Computed values

Ge [P63/mmc], prismatic stacking fault on (11-20), with a shift of 1/2[1-101]; HSE06 on r2SCAN geometries (remark: not checked against measurements; the cell has little or no gap); fault energy per unit area: 489 mJ/m²
Cu in place of one Si atom 1.9 Å below the Si-terminated PtSi(011) surface, axes b < a < c; RPBE on rescaled rev-vdW-DF2 geometries (remark: the same calculation in rev-vdW-DF2 missed its lab check on pure metals); substitution energy E_sub (Cu on the Si site, elemental solid reference states): 0.87 eV; segregation energy relative to the equivalent site 5.1 Å below the surface (negative if this site is favored): 0.35 eV
reaction 1/2 [RhCl3]2(g) + 4 AlI3(g) → RhAl(s) + 3 AlClI2(g) + 3 I2(g); CCSD(T) with measured sublimation enthalpies and rev-vdW-DF2's formation energy of the solid; 298 K reaction enthalpy: -1.45 eV
amorphous InGaZnO₄ quenched at 3 K/ps, O atom (bonded to 1 In, 1 Ga and 1 Zn; 3.73 Å from the defect) at interstitial H (charge -1; as H on metal; nearest metals Zn at 1.6 Å, Ga at 2.0 Å, Zn at 2.2 Å, Zn at 2.8 Å and Ga at 2.9 Å); DFT-r2SCAN (remark: not checked against measurements; a learned potential made the glass; usually not the lowest form at this charge; without the cell's charged background, about 0.2 eV higher per unit of positive charge; with the core hole its sign may differ); initial-state O 1s core-level binding energy shift relative to the O average in the defect-free film: -0.31 eV; defect-induced initial-state shift in the O 1s binding energy of the same atom: 0.04 eV
diamond (carbon), substitutional H (H_{C}), Q = -1 e, N_unpaired = 2, off-site relaxation of H, free-carrier scattering omitted, N_defect = 1 x 10^20 cm^-3; HSE06 (partly with r2SCAN force constants) + T-matrix and Boltzmann transport (remark: the same calculation in r2SCAN missed its lab check on dopants that give free carriers; leaves out scattering by the defect's spin or reorientation; from a small supercell, whose images affect the defect strongly); lattice thermal conductivity κL at 200 K: 1800 W/(m·K); lattice thermal conductivity κL at 400 K: 670 W/(m·K); lattice thermal conductivity κL at 600 K: 521 W/(m·K)
Ru(0001) with a terrace Cl density of 4.0 per nm², etch step *RuCl + *Cl → RuCl2(g) (the Ru is an adatom, and takes Cl from the terrace), cell area 1.01 nm²; RPBE//r2SCAN+rVV10 (remark: not checked against measurements; the open-shell product is less sure; the product is barely a minimum); desorption energy (E_des) of the gas-phase product: 2.98 eV
gaseous RuH2Cl, name: chlorodihydridoruthenium; ωB97M-V//ωB97X-D3(BJ) (remark: a species has a lower, rearranged form); Ru 4d contribution to the orbital from which the electron is removed in vertical ionisation: 78 %; Cl 3p contribution to the orbital from which the electron is removed in vertical ionisation: 17 %; root-mean-square radius of the orbital emptied on vertical ionisation: 1.4 Å
otherwise H-passivated Si(110) surface, reaction Cl* + H* → HCl(g) (recombinative desorption) at two bonded surface atoms (Ge-Cl and Ge-H), surface supercell of 1.25 nm²; r2SCAN+rVV10 (remark: not checked against measurements); reaction energy with products at infinite separation: 2.20 eV; surface reaction energy excluding product desorption: 1.92 eV; E_des of the gaseous product: 0.29 eV
superlattice of alternating (001) layers of rock-salt MgO and CaO, 1/1 cation-plane stacking, stress-free, P4/mmm, pseudocubic a ≤ b; DFT-PBEsol (remark: not checked against measurements); unit-cell edge length a: 4.542 Å; cell length b: 4.542 Å; c: 4.536 Å; Vf.u.: 23.40 Å^3
(2×1) Si(100) with F on every dimer atom, one each, etch step (*Si)2(*SiF)SiF + H(g) → (*Si)2SiHF + *SiF• (H• breaking the Si-Si dimer bond), cell area 1.18 nm²; RPBE//r2SCAN+rVV10 (remark: not checked against measurements); E(product) − E(separated reactants): -1.17 eV
isolated Bi adatom on Cu(111); DFT-PBEsol (remark: the same calculation in r2SCAN+rVV10 missed its lab check on metal adatoms); adsorption energy referenced to the isolated gas-phase atom (negative if bound): -3.263 eV
W substituting for Ni at the (110) twin boundary in MnP-type NiSi, one solute atom per 0.68 nm²; DFT-r2SCAN (remark: not checked against measurements); min E_seg vs. substitutional solute in bulk NiSi (E_seg < 0: segregation favored): -0.42 eV
tungsten disilicide [I4/mmm], La replacing W (La_{W}); DFT-r2SCAN (remark: not checked against measurements; may not be converged with the cell's size); E_sol(La), μ_La = E_bulk(La), μ_W = E_bulk(W): 6.61 eV
polar orthorhombic hafnium dioxide [Pca2₁], Ta replacing Hf (Ta_{Hf}), ground-state configuration in each charge state; DFT-r2SCAN (remark: not checked against measurements); relaxation volume of the defect with charge +1, electron chemical potential at the VBM: -3.3 Å^3; relaxation volume for q = +1, EF at the CBM: -1.5 Å^3; change in formation energy per unit tensile biaxial strain in the (001) plane for charge state +1 with the Fermi level at the valence band maximum: 54 meV/%; strain sensitivity of the charged-state formation energy at the VBM, q = +1, uniaxial tensile stress along [100], signed per unit tensile strain: -10 meV/%
elementary step MoO₂(CH₃)F* + * → MoO₂F* + CH₃* on Mo(110); harmonic transition-state theory on r2SCAN+rVV10//rev-vdW-DF2 (remark: the same calculation in rev-vdW-DF2 missed its lab check on barriers); log10 of the forward rate coefficient in s⁻¹ at 200 °C: 10.8; log10 of the forward rate coefficient in s⁻¹ at 300 °C: 11.2; log10 of the forward rate coefficient in s⁻¹ at 400 °C: 11.5; base-10 logarithm of the per-site reverse rate constant in s⁻¹ at 300 °C and unit coverages: 5.2
the gas-phase dissociative electron attachment e⁻ + MoO2I → MoO2⁻ + I; r2SCAN-D4//ωB97X-D3(BJ) (remark: not checked against measurements); thermochemical onset at 0 K: 1.30 eV
bare (100) face of TiN, C atom (bonded to 3 H and Si; one of 3 alike) of intact adsorbed SiMe3(OMe), coverage = 0.86/nm2; r2SCAN ΔSCF on r2SCAN+rVV10 geometries (remark: its lab check passed, but had no case like this; the hole is probably overscreened in this small cell); C 1s core-level binding energy relative to EF (calibrated against one experimental peak): 285.75 eV
gaseous In(OAc)3⁺, doublet, rearranged, cation of: tris(acetato)indium; ωB97X-D3(BJ); shortest In–O distance: 2.120 Å
alpha-quartz silicon dioxide, complex of Zr replacing Si and an O-site vacancy (Zr_{Si}–V_{O}), charge +2, atom: Zr with 6 O at 1.89 to 2.64 Å, part of the defect; HSE06 ΔSCF on r2SCAN geometries (remark: such values missed their lab check, which had only other elements; an unsure alignment); ΔEB(Zr 3d) relative to Zr_Si (q = 0): 2.05 eV
Rh(111) surface reaction between an adsorbed hfac ligand and H₂O₂* that produces H(hfac)* and OOH*, Hhfac: hexafluoroacetylacetone (enol), hfac: hexafluoroacetylacetonate; harmonic transition-state theory on RPBE//rev-vdW-DF2 (remark: a lower minimum lies just before the saddle); log10 of the forward rate coefficient in s⁻¹ per surface site at 200 °C, for unit coverages of the reactants: 8.0; log10 of the forward rate coefficient in s⁻¹ per surface site at 300 °C, for unit coverages of the reactants: 8.6; log10 of the forward rate coefficient in s⁻¹ per surface site at 400 °C, for unit coverages of the reactants: 9.0
methyl-terminated OSG (SiCOH) with Me/Si = 1.0 (Si₂₂C₂₂O₃₃H₆₆ cell), one N2 molecule, lowest-energy interstitial site of one cell, centre 2.29 Å from the nearest pristine host atom, shortest contact with the host N···H 2.69 Å; PBE0-D3(BJ) on r2SCAN+rVV10 geometries (remark: not checked against measurements; the glass is a bond-switching model); gas insertion energy E_ins (w.r.t. the free gas, negative for binding): -0.19 eV
phosphorus replacing silicon at a (112)[1-10] symmetrical tilt boundary in C11b MoSi₂, solute concentration per unit boundary area: 1.22 nm⁻²; PBEsol + Landauer transport (remark: the same calculation in r2SCAN missed its lab check on pure metals' clean boundaries; may not be converged; sensitive to the cell, as the crystal has few channels); segregation-induced change in GB specific resistance: -3.7 fΩ m²; specific resistance (resistance × area): 10.0 fΩ m²; average electron reflection coefficient: 59.1 %; Landauer conductance per unit cross-sectional area: 0.05903 ×10¹⁵ S/m²
gas-phase reaction TaF(OH)4 → TaF(OH)3 + OH; PBE0-D3(BJ); Ta-O bond length to the leaving ligand in the reactant: 1.905 Å; Σ(Wiberg-Mayer bond orders) to the leaving ligand: 0.96; relaxed bond force constant k_relaxed for the bond that dissociates: 346 N/m; q_Bader(leaving ligand) in the reactant: -0.59 e; vertical electronic dissociation energy (unrelaxed fragments): 530 kJ/mol
β-Si3N4(0001) with 6.0 OH and 6.0 NH per nm², N atom (in C6H18HfN3; bonded to 2 C and Hf; one of 3 alike) of the adsorbed product of the step O-H* + Hf(NMe2)4 → O-Hf(NMe2)3* + HNMe2, coverage 0.67 per nm²; HSE06 ΔSCF on r2SCAN+rVV10 geometries (remark: not checked against measurements; the surface is metastable, as it has a lower form; the product may have lower forms); N 1s binding energy shift relative to N bonded to 2 C and one Hf in gas-phase TDMAH: 0.33 eV
a-TiO₂ with an OH site density of 4.1 sites/nm², reaction O-H* + MoO2Cl2 → O-MoOCl2(OH)*, supercell area of 1.46 nm²; r2SCAN+rVV10 (remark: one patch of a glass that a learned potential made); dTS(H–O) of the bond formed in the reaction: 1.17 Å; dTS(Mo–O) of the bond formed in the reaction: 2.10 Å; O–H separation at the saddle point for the bond that breaks: 1.28 Å; lower bound on ν_imag of the transition state: 1339 cm⁻¹
hydroxylated monoclinic ZrO2(-111), with 4.5 bridging OH per nm², Cl atom (in ClF; bonded to F, and to 2 O of the surface) of reacted ClF3 (split into ClF (on O) and 2 × F (on Zr)), coverage 0.75 per nm²; r2SCAN+rVV10 (remark: other products may be lower); interatomic distance between bonded Cl and F atoms: 1.88 Å; shortest Cl–O bond length to the surface: 1.73 Å; maximum bond length r_max(Cl–O_surf): 1.78 Å; vertical distance above the highest heavy atom of the adsorbate-free surface: 1.0 Å
W substituting for Si at the coincidence interface of Si-terminated CoSi2(111) with β-Si3N4(0001), substituting for Si 2.3 Å from the interface plane, one solute atom per 0.49 nm², matched at 4:1 surface cells, rotated by 0°, Si3N4 strained by -1.2% and -1.2%; DFT-r2SCAN (remark: not checked against measurements; an idealized interface, with no sites tried inside the Si3N4); solute binding energy relative to a substitutional site in bulk CoSi₂, negative if bound: 0.05 eV
dissociation of adsorbed SiF₂I₂ into SiFI₂* and F* on Si-terminated NiSi₂(111); harmonic transition-state theory on rev-vdW-DF2 (remark: this method missed its lab check on barriers; only an estimate, as no saddle converged); log10 of the forward rate coefficient in s⁻¹ at 200 °C: 8.3; log10 of the forward rate coefficient in s⁻¹ at 300 °C: 9.1; log10 of the forward rate coefficient in s⁻¹ at 400 °C: 9.6; base-10 logarithm of the per-site reverse rate constant in s⁻¹ at 300 °C and unit coverages: 1.2; log10 γ at 300 °C, γ = reaction probability per gas-surface collision: -4.1
4H-silicon carbide, Ta replacing Si (Ta_{Si}), 1×10²⁰ cm⁻³ defects of charge +1 on quasi-cubic Si sites of the 4H lattice, mean over crystal directions, ignoring scattering by free carriers; PBEsol (partly with r2SCAN force constants) + T-matrix and Boltzmann transport (remark: the same calculation in r2SCAN missed its lab check on dopants that give free carriers; the defect's scattering is probably a little low; from a small supercell, whose images affect the defect strongly); decrease in the lattice contribution to the thermal conductivity at 300 K: 71 %; thermal resistivity increment ΔW (300 K): 5.7 m K/kW
HZO [Pc], Ge replacing Hf (Ge_{Hf}), polar orthorhombic phase, Hf and Zr in alternate (001) planes, charge +1, spin 1/2, about C1 symmetry, nucleus: Hf with 7 O at 2.09 to 2.25 Å, 3.7 Å from the atom with the most spin; DD-PBE0 on HSE06 geometries; Voronoi atomic spin population ρ: -0.002 electrons
gas-phase dissociative ionization e⁻ + ZrCpF3 → ZrCpF2⁺ + F + 2 e⁻; B2GP-PLYP-D3(BJ)//ωB97X-D3(BJ) (remark: not checked against measurements); thermochemical onset at 0 K: 13.22 eV
InP (F-43m) at a substitutional S doping level of 6.1×10²⁰ cm⁻³ (P-site dopant fraction x = 3.12%), neutral dopant repeated periodically, cell clamped at the dopant-free r2SCAN+rVV10 lattice, SO coupling ignored; DFT-r2SCAN (remark: not checked against measurements); n/ND: 1